First-principles data

Within r²SCAN ΔSCF on r²SCAN+rVV10 geometries, a surface Hf atom (bonded to 6 O, and to Cl of the adsorbate; 1.1 Å below the adsorbate-free surface's top heavy atom) beside intact adsorbed ZrCl4 on clean (001) face of HfO2 in the monoclinic phase (adsorption density 0.95 nm⁻²) (remark: its lab check passed, but had no case like this; the surface is metastable, as it has a lower form; partly dissociated, with a bond stretched by over 18%; a bond of the surface opens; less sure for a transition metal in a compound) is found to have a XPS chemical shift of Hf 4f7/2 from the substrate component of 0.16 eV, a Hf 4f7/2 CLS in the initial-state approximation, relative to the substrate peak of 0.08 eV and a ΔBE_final(Hf 4f7/2) vs. substrate peak of 0.08 eV.
Within r²SCAN ΔSCF on r²SCAN+rVV10 geometries, a Hf atom (bonded to 10 C and 2 Cl, and to O of the surface) of intact adsorbed HfCp2Cl2 on dried amorphous SiO2, with strained, exposed Si and 1.4 free OH per nm² (coverage 0.69 per nm²) (remark: not checked against measurements; one small patch, and a learned potential made the glass; the surface is metastable, as it has a lower form; less sure for a transition metal in a compound) is found to have a core-level Hf 4f7/2 binding-energy shift (relative to Hf bonded to 2 Cl and 10 C in gaseous HfCp2Cl2) of 0.87 eV, an initial-state part of the Hf 4f7/2 shift (relative to Hf bonded to 2 Cl and 10 C in gaseous HfCp2Cl2) of 1.59 eV and a final-state (screening) part of the Hf 4f7/2 shift (relative to Hf bonded to 2 Cl and 10 C in gaseous HfCp2Cl2) of -0.72 eV.